Calculated properties

| Formula | Case | Theory | Remark | ΔG°(25 °C) [kJ mol⁻¹] |
|---|---|---|---|---|
| aqueous conversion of [Ca(C3H2O4)(OH)(H2O)5]⁻ (capped trigonal prismatic, singlet, ligand bound by 1 carboxyl O) to [Ca(C3H2O4)(OH)(H2O)4]⁻ (octahedral, singlet, ligand bound by 1 carboxyl O) | balanced by liquid water; ligand, in any protonation state: malonate | r2SCAN-D4/SMD//B3LYP-D4 with no outer waters | not checked against measurements | -0.7 |